Simulation summary

rhombohedral cadmium aluminum bismuth oxide (Cd2AlBiO6) (#146), neutral Cd vacancy (VCd) (site 1 of 2), supercell of 40 atoms; PBEsol+D3(BJ); net μ_spin per cell 1.999 Bohr magnetons; largest local magnetic moment (spin contribution) 0.144 Bohr magnetons